Calculated properties

α-As2Te3(2 0 1) slab (space group C2/m, no. 12), Te-terminated, with Te and As beneath by r2SCAN+rVV10 => displacement of surface tellurium atoms away from the middle of the slab -0.02 Å
Yb2Ge(2 1 0) slab (space group Pnma, no. 62), Ge-terminated, with Yb beneath by DFT-r2SCAN => displacement of surface germanium atoms away from the middle of the slab -0.17 Å
ScZn2(10-10) slab (space group P6_3/mmc, no. 194), Sc2Zn-terminated, with 2 Zn beneath by DFT-r2SCAN => displacement of surface scandium atoms away from the middle of the slab -0.03 Å, displacement of surface zinc atoms away from the middle of the slab 0.10 Å
B2 ScCd(1 1 1) slab (space group Pm-3m, no. 221), terminated by half a plane of Cd, with Sc beneath by DFT-r2SCAN => displacement of surface cadmium atoms away from the middle of the slab -0.27 Å
B1 LuSe(1 1 0) slab, LuSe-terminated, with LuSe beneath by DFT-r2SCAN => displacement of surface lutetium atoms away from the middle of the slab -0.11 Å, displacement of surface selenium atoms away from the middle of the slab 0.12 Å
ilmenite-type MnGeO3(0001) slab (space group R-3, no. 148), Mn-terminated, with 3 O beneath by r2SCAN+U => displacement of surface manganese atoms away from the middle of the slab -0.40 Å
YPtGa(1 0 1) slab (space group Pnma, no. 62), YPt-terminated, with Y beneath by DFT-r2SCAN => displacement of surface yttrium atoms away from the middle of the slab -0.15 Å, displacement of surface platinum atoms away from the middle of the slab -0.40 Å
Ti3AuH3 (space group Pm-3n), (110) surface, ending in half a plane of Au over TiH by DFT-r2SCAN => displacement of surface gold atoms away from the middle of the slab -0.29 Å
Ba2EuReO6(1 1 1) slab (space group Fm-3m, no. 225), terminated by half a plane of Eu, with Ba beneath by DFT-r2SCAN => displacement of surface europium atoms away from the middle of the slab -0.05 Å
Sn3As2Se6(0001) slab (space group P-3, no. 147), Sn-terminated, with 3 Se beneath by r2SCAN+rVV10 => displacement of surface tin atoms away from the middle of the slab -0.51 Å
La10S19(1 0 1) slab (space group P4_2/n, no. 86), terminated by S (out of LaS), with half a plane of S, La (out of LaS) and LaS beneath by DFT-r2SCAN => displacement of surface sulfur atoms away from the middle of the slab -0.09 Å
Nb4CoSi(1 0 0) slab (space group P4/mcc, no. 124), terminated by half a plane of Si, with Nb beneath by DFT-r2SCAN => displacement of surface silicon atoms away from the middle of the slab -0.07 Å
BiSe2(2 0 -3) slab (space group C2/m, no. 12), Se-terminated, with Se and Se beneath by r2SCAN+rVV10 => displacement of surface selenium atoms away from the middle of the slab -0.19 Å
Ba3Ag4Au2(3 1 -3) slab (space group C2/m, no. 12), Ba3Ag4Au2-terminated, with Ba3Ag4Au2 beneath by DFT-r2SCAN => displacement of surface barium atoms away from the middle of the slab -0.20 Å, displacement of surface gold atoms away from the middle of the slab -0.14 Å
Y6As3PSe2 (space group C2/m), (001) surface, ending in half a plane of As over Y and Se by DFT-r2SCAN => displacement of surface arsenic atoms away from the middle of the slab -0.05 Å
Ca5MoN5(0 1 1) slab (space group Pbcm, no. 57), N-terminated, with CaN, Ca, Ca (out of Ca2N) and CaMo beneath by DFT-r2SCAN => displacement of surface nitrogen atoms away from the middle of the slab -0.17 Å